Simulation summary

Task: estimate the r²SCAN+rVV10 result for wurtzite-structure GaN with 8.33% of its cation sites occupied by In ((0001) film, -3% biaxial strain, one Ga44In4N48 SQS, lowest-barrier unconstrained switching path found, 48 f.u.) (remark: not checked against measurements).
Answer: switching barrier E_b 134.5 meV per formula unit